Computed values

amorphous gallium-zinc oxide (1:1 Ga:Zn), O atom (bonded to 1 Ga and 2 Zn; 3.03 Å from the defect) at an O vacancy (charge +2; the missing O was bonded to 2 Ga and 2 Zn; nearest metals Ga at 2.5 Å, Zn at 2.6 Å, Zn at 3.0 Å, Ga at 3.1 Å and Zn at 3.1 Å); r2SCAN meta-GGA (remark: not checked against measurements; a learned potential made the glass; without the cell's charged background, about 0.2 eV higher per unit of positive charge; with the core hole its sign may differ); initial-state O 1s binding-energy shift (relative to its element's mean in the defect-free film): 0.35 eV; initial-state O 1s binding-energy shift (relative to the same atom without the defect): 0.57 eV
a-In–Ga–Zn–O with cation ratio In:Ga:Zn = 1:2:1, O atom (bonded to 3 Ga; to 1 In and 3 Ga without the defect; 3.79 Å from the defect) at interstitial H (charge +1; as a hydroxyl; nearest metals Ga at 2.5 Å, Ga at 2.5 Å, In at 2.6 Å, Ga at 2.9 Å and Ga at 3.3 Å); r2SCAN meta-GGA (remark: not checked against measurements; a learned potential made the glass; without the cell's charged background, about 0.2 eV higher per unit of positive charge; with the core hole its sign may differ); initial-state O 1s binding-energy shift (relative to its element's mean in the defect-free film): 0.15 eV; initial-state O 1s binding-energy shift (relative to the same atom without the defect): 0.20 eV
amorphous In-Ga-Zn oxide (In:Ga:Zn = 4:1:1), O atom (bonded to 2 In and 1 Zn; 3.55 Å from the defect) at interstitial H (charge -1; as H on metal; nearest metals In at 1.9 Å, In at 2.0 Å, Ga at 2.8 Å, In at 3.0 Å and In at 3.1 Å); r2SCAN meta-GGA (remark: not checked against measurements; a learned potential made the glass; usually not the lowest form at this charge; without the cell's charged background, about 0.2 eV higher per unit of positive charge; with the core hole its sign may differ); initial-state O 1s binding-energy shift (relative to its element's mean in the defect-free film): -0.70 eV; initial-state O 1s binding-energy shift (relative to the same atom without the defect): -0.11 eV
a-In–Ga–Zn–O with cation ratio In:Ga:Zn = 3:1:1, O atom (bonded to 3 In and 1 Ga; 3.01 Å from the defect) at an O vacancy holding one H (charge +1; as H on metal; the missing O was bonded to 3 In; nearest metals In at 2.0 Å, In at 2.1 Å, In at 2.2 Å, In at 3.2 Å and Ga at 3.6 Å); r2SCAN meta-GGA (remark: not checked against measurements; a learned potential made the glass; without the cell's charged background, about 0.2 eV higher per unit of positive charge; with the core hole its sign may differ); initial-state O 1s binding-energy shift (relative to its element's mean in the defect-free film): 0.58 eV; initial-state O 1s binding-energy shift (relative to the same atom without the defect): 0.17 eV
InGaZnO4 (amorphous), O atom (bonded to 2 Ga; to 1 In and 2 Ga without the defect; 1.56 Å from the defect) at interstitial H (charge -1; as a hydroxyl; nearest metals Ga at 2.4 Å, Ga at 2.5 Å, Ga at 2.7 Å, In at 2.8 Å and Ga at 2.9 Å); r2SCAN meta-GGA (remark: not checked against measurements; a learned potential made the glass; it may ionize in a larger cell; metals trap two of the electrons, and in HSE06 such forms are almost never as stable as charge +1; without the cell's charged background, about 0.2 eV higher per unit of positive charge; with the core hole its sign may differ); initial-state O 1s binding-energy shift (relative to its element's mean in the defect-free film): 0.17 eV; initial-state O 1s binding-energy shift (relative to the same atom without the defect): -0.27 eV
a-In–Ga–Zn–O with cation ratio In:Ga:Zn = 1:3:2, O atom (bonded to 2 Ga and 2 Zn; 2.07 Å from the defect) at interstitial H (charge +1; as a hydroxyl; nearest metals Zn at 2.4 Å, Zn at 2.5 Å, Ga at 2.6 Å, Zn at 2.7 Å and In at 2.7 Å); r2SCAN meta-GGA (remark: not checked against measurements; a learned potential made the glass; without the cell's charged background, about 0.2 eV higher per unit of positive charge; with the core hole its sign may differ); initial-state O 1s binding-energy shift (relative to its element's mean in the defect-free film): 0.52 eV; initial-state O 1s binding-energy shift (relative to the same atom without the defect): 0.24 eV
amorphous In-Ga-Zn oxide (In:Ga:Zn = 5:1:6), O atom (bonded to 3 In and 1 Zn; 3.33 Å from the defect) at an O vacancy (charge 0; the missing O was bonded to 1 In, 1 Ga and 1 Zn; nearest metals Zn at 1.5 Å, Ga at 1.7 Å, In at 2.7 Å, Zn at 3.2 Å and Zn at 3.4 Å); r2SCAN meta-GGA (remark: not checked against measurements; a learned potential made the glass; it may ionize in a larger cell; with the core hole its sign may differ); initial-state O 1s binding-energy shift (relative to its element's mean in the defect-free film): -0.17 eV; initial-state O 1s binding-energy shift (relative to the same atom without the defect): -0.24 eV
amorphous indium-gallium oxide (1:1 In:Ga), O atom (bonded to 3 In; 3.85 Å from the defect) at interstitial H (charge -1; as a hydroxyl; nearest metals Ga at 2.5 Å, In at 2.6 Å, Ga at 2.8 Å, In at 3.2 Å and In at 3.3 Å); r2SCAN meta-GGA (remark: not checked against measurements; a learned potential made the glass; metals trap two of the electrons, and in HSE06 such forms are almost never as stable as charge +1; without the cell's charged background, about 0.2 eV higher per unit of positive charge; with the core hole its sign may differ); initial-state O 1s binding-energy shift (relative to its element's mean in the defect-free film): -0.24 eV; initial-state O 1s binding-energy shift (relative to the same atom without the defect): -0.09 eV
amorphous indium-zinc oxide (1:3 In:Zn), O atom (neighbours Zn at 1.99 Å (which has 4 O), In at 2.06 Å (4 O), In at 2.18 Å (5 O), In at 2.44 Å (5 O); 2.7 Å from the defect) at an O vacancy (charge 0; the missing O was bonded to 2 In and 1 Zn; nearest metals Zn at 1.6 Å, In at 1.9 Å, In at 2.3 Å, Zn at 2.7 Å and Zn at 3.1 Å); r2SCAN meta-GGA (remark: not checked against measurements; a learned potential made the glass; it may ionize in a larger cell; with the core hole its sign may differ); initial-state O 1s binding-energy shift (relative to its element's mean in the defect-free film): 0.05 eV; initial-state O 1s binding-energy shift (relative to the same atom without the defect): 0.30 eV
In2O3 (amorphous), O atom (bonded to 3 In; 2.25 Å from the defect) at interstitial H (charge -1; as a hydroxyl; nearest metals In at 2.7 Å, In at 2.8 Å, In at 2.9 Å, In at 3.0 Å and In at 3.1 Å); r2SCAN meta-GGA (remark: not checked against measurements; a learned potential made the glass; it may ionize in a larger cell; metals trap two of the electrons, and in HSE06 such forms are almost never as stable as charge +1; without the cell's charged background, about 0.2 eV higher per unit of positive charge; with the core hole its sign may differ); initial-state O 1s binding-energy shift (relative to its element's mean in the defect-free film): -0.46 eV; initial-state O 1s binding-energy shift (relative to the same atom without the defect): 0.09 eV
a-In–Ga–Zn–O with cation ratio In:Ga:Zn = 4:2:3, O atom (bonded to 1 In, 2 Ga and 1 Zn; 3.42 Å from the defect) at an O vacancy holding one H (charge +1; as H on metal; the missing O was bonded to 2 In and 1 Ga; nearest metals Ga at 1.6 Å, In at 2.1 Å, In at 2.9 Å, In at 3.1 Å and Ga at 3.2 Å); r2SCAN meta-GGA (remark: not checked against measurements; a learned potential made the glass; without the cell's charged background, about 0.2 eV higher per unit of positive charge; with the core hole its sign may differ); initial-state O 1s binding-energy shift (relative to its element's mean in the defect-free film): 0.11 eV; initial-state O 1s binding-energy shift (relative to the same atom without the defect): -0.04 eV
amorphous In-Ga-Zn oxide (In:Ga:Zn = 1:1:2), O atom (bonded to 1 In, 1 Ga and 1 Zn; 3.53 Å from the defect) at an O vacancy (charge 0; the missing O was bonded to 2 In and 2 Zn; nearest metals Zn at 1.7 Å, In at 1.8 Å, In at 2.5 Å, Zn at 2.6 Å and Zn at 3.5 Å); r2SCAN meta-GGA (remark: not checked against measurements; a learned potential made the glass; with the core hole its sign may differ); initial-state O 1s binding-energy shift (relative to its element's mean in the defect-free film): -0.26 eV; initial-state O 1s binding-energy shift (relative to the same atom without the defect): -0.07 eV
a-In–Ga–Zn–O with cation ratio In:Ga:Zn = 2:2:1, O atom (bonded to 1 In, 1 Ga and 1 Zn; 3.07 Å from the defect) at interstitial H (charge -1; as a hydroxyl; nearest metals Ga at 2.7 Å, Zn at 2.7 Å, In at 2.9 Å, In at 2.9 Å and In at 3.1 Å); r2SCAN meta-GGA (remark: not checked against measurements; a learned potential made the glass; metals trap two of the electrons, and in HSE06 such forms are almost never as stable as charge +1; without the cell's charged background, about 0.2 eV higher per unit of positive charge; with the core hole its sign may differ); initial-state O 1s binding-energy shift (relative to its element's mean in the defect-free film): -0.10 eV; initial-state O 1s binding-energy shift (relative to the same atom without the defect): -0.15 eV
amorphous In-Ga-Zn oxide (In:Ga:Zn = 2:3:1), O atom (bonded to 2 In and 1 Ga; 3.16 Å from the defect) at interstitial H (charge -1; as a hydroxyl; nearest metals Zn at 2.4 Å, In at 2.5 Å, In at 2.5 Å, In at 2.6 Å and In at 2.9 Å); r2SCAN meta-GGA (remark: not checked against measurements; a learned potential made the glass; metals trap two of the electrons, and in HSE06 such forms are almost never as stable as charge +1; includes a lasting rearrangement of the glass; without the cell's charged background, about 0.2 eV higher per unit of positive charge; with the core hole its sign may differ); initial-state O 1s binding-energy shift (relative to its element's mean in the defect-free film): -0.15 eV; initial-state O 1s binding-energy shift (relative to the same atom without the defect): -0.24 eV
a-In–Ga–Zn–O with cation ratio In:Ga:Zn = 2:1:1, O atom (bonded to 2 In and 1 Zn; 2.77 Å from the defect) at an O vacancy holding one H (charge +1; as H on metal; the missing O was bonded to 2 In and 1 Ga; nearest metals In at 2.1 Å, In at 2.4 Å, Zn at 2.6 Å, Ga at 2.7 Å and Zn at 3.1 Å); r2SCAN meta-GGA (remark: not checked against measurements; a learned potential made the glass; without the cell's charged background, about 0.2 eV higher per unit of positive charge; with the core hole its sign may differ); initial-state O 1s binding-energy shift (relative to its element's mean in the defect-free film): -0.08 eV; initial-state O 1s binding-energy shift (relative to the same atom without the defect): 0.08 eV
a-In–Ga–Zn–O with cation ratio In:Ga:Zn = 2:1:2, O atom (bonded to 4 In and 1 Zn; 3.65 Å from the defect) at an O vacancy (charge +2; the missing O was bonded to 2 Ga and 1 Zn; nearest metals Zn at 2.1 Å, Ga at 2.3 Å, Ga at 2.8 Å, Zn at 3.1 Å and In at 3.1 Å); r2SCAN meta-GGA (remark: not checked against measurements; a learned potential made the glass; without the cell's charged background, about 0.2 eV higher per unit of positive charge; with the core hole its sign may differ); initial-state O 1s binding-energy shift (relative to its element's mean in the defect-free film): -0.17 eV; initial-state O 1s binding-energy shift (relative to the same atom without the defect): -0.03 eV
amorphous In-Ga-Zn oxide (In:Ga:Zn = 3:1:2), O atom (bonded to 2 In, 1 Ga and 1 Zn; 2.52 Å from the defect) at an O vacancy holding two H (charge +2; as one H on metal and a hydroxyl; the missing O was bonded to 2 In, 1 Ga and 1 Zn; nearest metals In at 2.0 Å, In at 2.2 Å, Ga at 2.2 Å, Zn at 2.9 Å and Ga at 3.4 Å); r2SCAN meta-GGA (remark: not checked against measurements; a learned potential made the glass; without the cell's charged background, about 0.2 eV higher per unit of positive charge; with the core hole its sign may differ); initial-state O 1s binding-energy shift (relative to its element's mean in the defect-free film): 0.66 eV; initial-state O 1s binding-energy shift (relative to the same atom without the defect): 0.31 eV
amorphous indium-zinc oxide (2:1 In:Zn), O atom (bonded to 4 In; 3.46 Å from the defect) at an O vacancy holding one H (charge +1; as H on metal; the missing O was bonded to 3 In; nearest metals In at 2.0 Å, In at 2.1 Å, In at 2.8 Å, In at 3.3 Å and In at 3.7 Å); r2SCAN meta-GGA (remark: not checked against measurements; a learned potential made the glass; without the cell's charged background, about 0.2 eV higher per unit of positive charge; with the core hole its sign may differ); initial-state O 1s binding-energy shift (relative to its element's mean in the defect-free film): 0.13 eV; initial-state O 1s binding-energy shift (relative to the same atom without the defect): 0.08 eV
amorphous gallium-zinc oxide (2:1 Ga:Zn), O atom (bonded to 1 Ga and 2 Zn; 3.00 Å from the defect) at interstitial H (charge +1; as a hydroxyl; nearest metals Ga at 2.2 Å, Ga at 2.3 Å, Ga at 2.6 Å, Ga at 2.8 Å and Ga at 3.4 Å); r2SCAN meta-GGA (remark: not checked against measurements; a learned potential made the glass; without the cell's charged background, about 0.2 eV higher per unit of positive charge; with the core hole its sign may differ); initial-state O 1s binding-energy shift (relative to its element's mean in the defect-free film): -0.55 eV; initial-state O 1s binding-energy shift (relative to the same atom without the defect): 0.23 eV
a-In–Ga–Zn–O with cation ratio In:Ga:Zn = 2:1:3, O atom (bonded to 1 In, 1 Ga and 1 Zn; 3.29 Å from the defect) at interstitial H (charge -1; as a hydroxyl; nearest metals Ga at 2.4 Å, Zn at 2.5 Å, Zn at 2.5 Å, In at 2.5 Å and Zn at 2.6 Å); r2SCAN meta-GGA (remark: not checked against measurements; a learned potential made the glass; it may ionize in a larger cell; metals trap two of the electrons, and in HSE06 such forms are almost never as stable as charge +1; includes a lasting rearrangement of the glass; without the cell's charged background, about 0.2 eV higher per unit of positive charge; with the core hole its sign may differ); initial-state O 1s binding-energy shift (relative to its element's mean in the defect-free film): 0.01 eV; initial-state O 1s binding-energy shift (relative to the same atom without the defect): -0.38 eV
a-In–Ga–Zn–O with cation ratio In:Ga:Zn = 1:1:4, O atom (bonded to 2 In and 2 Zn; 3.92 Å from the defect) at an O vacancy holding one H (charge -1; as H on metal; the missing O was bonded to 1 In, 1 Ga and 2 Zn; nearest metals Zn at 1.6 Å, In at 1.6 Å, Zn at 2.1 Å, Zn at 2.4 Å and Ga at 2.9 Å); r2SCAN meta-GGA (remark: not checked against measurements; a learned potential made the glass; it may ionize in a larger cell; metals trap two of the electrons, and in HSE06 such forms are almost never as stable as charge +1; without the cell's charged background, about 0.2 eV higher per unit of positive charge; with the core hole its sign may differ); initial-state O 1s binding-energy shift (relative to its element's mean in the defect-free film): -0.37 eV; initial-state O 1s binding-energy shift (relative to the same atom without the defect): -0.01 eV